Computed values

With rev-vdW-DF2, we obtain for EtNH2 adsorbed on bare Cu(111) (molecular adsorbate, areal density 1.14 nm⁻²) a shortest adsorbate–surface N–Cu distance of 2.12 Å.